Computed values

With DFT (r2SCAN), we obtain for HfNb3GaC3 [P3m1, #156] a transport spin polarisation Pt (negative for minority spin) of 0.0 %.

With DFT (r2SCAN), we obtain for FeNiSb4 [P2/m] a transport spin polarisation Pt (negative for minority spin) of 0.0 %, a minimum plasma energy ħω_p over all directions of 1.64 eV, a maximum plasma frequency over all directions of 4.87 eV, a resistivity scaling figure of merit ρ0 × λ of 29.4 10⁻¹⁶ Ω m², a resistivity times electron mean free path along the axis where the product is smallest of 13.9 10⁻¹⁶ Ω m² and a ρλ along the worst axis of 87.8 10⁻¹⁶ Ω m².

With DFT (r2SCAN), we obtain for Ba2Ni3 [P-3m1, #164] a transport spin polarisation Pt (negative for minority spin) of 0.0 %, a minimum plasma energy ħω_p over all directions of 1.98 eV, a maximum plasma frequency over all directions of 2.99 eV, a resistivity scaling figure of merit ρ0 × λ of 25.1 10⁻¹⁶ Ω m², a resistivity times electron mean free path along the axis where the product is smallest of 20.6 10⁻¹⁶ Ω m² and a ρλ along the worst axis of 45.1 10⁻¹⁶ Ω m².

With DFT (r2SCAN), we obtain for Ti3Rh5 [P2_1/m, #11] a transport spin polarisation Pt (negative for minority spin) of 0.0 %, a minimum plasma energy ħω_p over all directions of 2.09 eV, a maximum plasma frequency over all directions of 2.72 eV, a resistivity scaling figure of merit ρ0 × λ of 23.1 10⁻¹⁶ Ω m², a resistivity times electron mean free path along the axis where the product is smallest of 19.0 10⁻¹⁶ Ω m² and a ρλ along the worst axis of 31.5 10⁻¹⁶ Ω m².

With r²SCAN+rVV10, we obtain for SbTe2 [P-3m1, #164] a transport spin polarisation Pt (negative for minority spin) of 0.0 %, a root-mean-square band velocity at EF of 6.53 10⁵ m/s, a minimum plasma energy ħω_p over all directions of 4.98 eV, a resistivity scaling figure of merit ρ0 × λ of 14.2 10⁻¹⁶ Ω m², a resistivity times electron mean free path along the axis where the product is smallest of 12.9 10⁻¹⁶ Ω m² and a ρλ along the worst axis of 14.9 10⁻¹⁶ Ω m².

With DFT (r2SCAN), we obtain for Nb5Te4 [I4/m, #87] a transport spin polarisation Pt (negative for minority spin) of 0.0 %, a minimum plasma energy ħω_p over all directions of 2.53 eV, a maximum plasma frequency over all directions of 3.21 eV, a resistivity scaling figure of merit ρ0 × λ of 24.0 10⁻¹⁶ Ω m², a resistivity times electron mean free path along the axis where the product is smallest of 16.4 10⁻¹⁶ Ω m² and a ρλ along the worst axis of 31.2 10⁻¹⁶ Ω m².

Calculations on BaPdP2 [Cmcm] with DFT (r2SCAN) yield a transport spin polarisation Pt (negative for minority spin) of 0.0 %, a minimum plasma energy ħω_p over all directions of 0.36 eV, a maximum plasma frequency over all directions of 3.02 eV, a resistivity scaling figure of merit ρ0 × λ of 57.7 10⁻¹⁶ Ω m², a resistivity times electron mean free path along the axis where the product is smallest of 27.4 10⁻¹⁶ Ω m² and a root-mean-square band velocity at EF of 4.46 10⁵ m/s.

Calculations on K5Pd2As2 [Cmcm] with r²SCAN+rVV10 yield a transport spin polarisation Pt (negative for minority spin) of 0.0 %, a root-mean-square band velocity at EF of 2.66 10⁵ m/s, a minimum plasma energy ħω_p over all directions of 0.34 eV, a resistivity scaling figure of merit ρ0 × λ of 69.9 10⁻¹⁶ Ω m², a resistivity times electron mean free path along the axis where the product is smallest of 27.9 10⁻¹⁶ Ω m² and a ρλ along the worst axis of 778.0 10⁻¹⁶ Ω m².

Calculations on Sr3In3N [Cmcm, #63] with r²SCAN+rVV10 yield a transport spin polarisation Pt (negative for minority spin) of 0.0 %, a root-mean-square band velocity at EF of 7.41 10⁵ m/s, a minimum plasma energy ħω_p over all directions of 0.27 eV, a resistivity scaling figure of merit ρ0 × λ of 28.1 10⁻¹⁶ Ω m², a resistivity times electron mean free path along the axis where the product is smallest of 13.4 10⁻¹⁶ Ω m² and a maximum plasma frequency over all directions of 5.73 eV.

Calculations on Zr2BCl2 [P-3m1] with r²SCAN+rVV10 yield a transport spin polarisation Pt (negative for minority spin) of 0.0 %, a root-mean-square band velocity at EF of 6.81 10⁵ m/s, a minimum plasma energy ħω_p over all directions of 0.48 eV, a resistivity scaling figure of merit ρ0 × λ of 23.2 10⁻¹⁶ Ω m², a resistivity times electron mean free path along the axis where the product is smallest of 15.5 10⁻¹⁶ Ω m² and a maximum plasma frequency over all directions of 4.65 eV.

Calculations on Zr2PdN [Cmcm, #63] with DFT (r2SCAN) yield a transport spin polarisation Pt (negative for minority spin) of 0.0 %, a minimum plasma energy ħω_p over all directions of 3.53 eV, a maximum plasma frequency over all directions of 4.56 eV, a resistivity scaling figure of merit ρ0 × λ of 11.4 10⁻¹⁶ Ω m², a resistivity times electron mean free path along the axis where the product is smallest of 9.4 10⁻¹⁶ Ω m² and a ρλ along the worst axis of 12.9 10⁻¹⁶ Ω m².

With r²SCAN+rVV10, we obtain for NaBa3Ir4 [P63/mmc] a transport spin polarisation Pt (negative for minority spin) of 0.0 %, a root-mean-square band velocity at EF of 10.32 10⁵ m/s, a minimum plasma energy ħω_p over all directions of 1.45 eV, a resistivity scaling figure of merit ρ0 × λ of 17.8 10⁻¹⁶ Ω m², a resistivity times electron mean free path along the axis where the product is smallest of 6.4 10⁻¹⁶ Ω m² and a ρλ along the worst axis of 154.1 10⁻¹⁶ Ω m².

Calculations on SrCu [P6_3/mmc, #194] with r²SCAN+rVV10 yield a transport spin polarisation Pt (negative for minority spin) of 0.0 %, a root-mean-square band velocity at EF of 6.03 10⁵ m/s, a minimum plasma energy ħω_p over all directions of 3.83 eV, a resistivity scaling figure of merit ρ0 × λ of 20.5 10⁻¹⁶ Ω m², a resistivity times electron mean free path along the axis where the product is smallest of 19.5 10⁻¹⁶ Ω m² and a ρλ along the worst axis of 21.1 10⁻¹⁶ Ω m².

With r²SCAN+rVV10, we obtain for CuAl3 [P4/mmm, #123] a transport spin polarisation Pt (negative for minority spin) of 0.0 %, a root-mean-square band velocity at EF of 13.09 10⁵ m/s, a minimum plasma energy ħω_p over all directions of 8.05 eV, a resistivity scaling figure of merit ρ0 × λ of 7.8 10⁻¹⁶ Ω m², a resistivity times electron mean free path along the axis where the product is smallest of 7.1 10⁻¹⁶ Ω m² and a ρλ along the worst axis of 9.9 10⁻¹⁶ Ω m².

With DFT (r2SCAN), we obtain for PaVB2 [Pnma, #62] a transport spin polarisation Pt (negative for minority spin) of 0.0 %, a minimum plasma energy ħω_p over all directions of 1.72 eV, a maximum plasma frequency over all directions of 1.92 eV, a resistivity scaling figure of merit ρ0 × λ of 25.2 10⁻¹⁶ Ω m², a resistivity times electron mean free path along the axis where the product is smallest of 22.3 10⁻¹⁶ Ω m² and a ρλ along the worst axis of 27.2 10⁻¹⁶ Ω m².

With DFT (r2SCAN), we obtain for SrPtSiN [P4/nmm] a transport spin polarisation Pt (negative for minority spin) of 0.0 %.

With DFT (r2SCAN), we obtain for TaNbSe [P4/nmm, #129] a transport spin polarisation Pt (negative for minority spin) of 0.0 %, a minimum plasma energy ħω_p over all directions of 2.41 eV, a maximum plasma frequency over all directions of 3.39 eV, a resistivity scaling figure of merit ρ0 × λ of 21.0 10⁻¹⁶ Ω m², a resistivity times electron mean free path along the axis where the product is smallest of 18.3 10⁻¹⁶ Ω m² and a ρλ along the worst axis of 29.9 10⁻¹⁶ Ω m².

With DFT (r2SCAN), we obtain for Nb3WS8 [R3m, #160] a transport spin polarisation Pt (negative for minority spin) of 0.0 %, a minimum plasma energy ħω_p over all directions of 0.66 eV, a maximum plasma frequency over all directions of 3.15 eV, a resistivity scaling figure of merit ρ0 × λ of 20.7 10⁻¹⁶ Ω m², a resistivity times electron mean free path along the axis where the product is smallest of 14.1 10⁻¹⁶ Ω m² and a ρλ along the worst axis of 371.9 10⁻¹⁶ Ω m².

Calculations on CrB-type ScSi [Cmcm, #63] with DFT (r2SCAN) yield a transport spin polarisation Pt (negative for minority spin) of 0.0 %.

Calculations on Pd3Zn4 [Immm] with r²SCAN+rVV10 yield a transport spin polarisation Pt (negative for minority spin) of 0.0 %, a root-mean-square band velocity at EF of 10.13 10⁵ m/s, a minimum plasma energy ħω_p over all directions of 5.68 eV, a resistivity scaling figure of merit ρ0 × λ of 11.3 10⁻¹⁶ Ω m², a resistivity times electron mean free path along the axis where the product is smallest of 8.4 10⁻¹⁶ Ω m² and a ρλ along the worst axis of 16.9 10⁻¹⁶ Ω m².

Calculations on CaHf2S4 [R-3m] with r²SCAN+rVV10 yield a transport spin polarisation Pt (negative for minority spin) of 0.0 %, a root-mean-square band velocity at EF of 5.33 10⁵ m/s, a minimum plasma energy ħω_p over all directions of 0.84 eV, a resistivity scaling figure of merit ρ0 × λ of 16.7 10⁻¹⁶ Ω m², a resistivity times electron mean free path along the axis where the product is smallest of 11.3 10⁻¹⁶ Ω m² and a ρλ along the worst axis of 386.8 10⁻¹⁶ Ω m².

Calculations on CsPd5BiS2 [I4mm, #107] with r²SCAN+rVV10 yield a transport spin polarisation Pt (negative for minority spin) of 0.0 %, a root-mean-square band velocity at EF of 2.92 10⁵ m/s, a minimum plasma energy ħω_p over all directions of 0.67 eV, a resistivity scaling figure of merit ρ0 × λ of 19.4 10⁻¹⁶ Ω m², a resistivity times electron mean free path along the axis where the product is smallest of 13.3 10⁻¹⁶ Ω m² and a ρλ along the worst axis of 278.1 10⁻¹⁶ Ω m².

Calculations on LuZn3 [Pnma, #62] with DFT (r2SCAN) yield a transport spin polarisation Pt (negative for minority spin) of 0.0 %, a minimum plasma energy ħω_p over all directions of 3.36 eV, a maximum plasma frequency over all directions of 4.83 eV, a resistivity scaling figure of merit ρ0 × λ of 16.7 10⁻¹⁶ Ω m², a resistivity times electron mean free path along the axis where the product is smallest of 12.6 10⁻¹⁶ Ω m² and a ρλ along the worst axis of 25.3 10⁻¹⁶ Ω m².

With r²SCAN+rVV10, we obtain for Lu2CdIn4Sn [I4/mmm, #139] a transport spin polarisation Pt (negative for minority spin) of 0.0 %.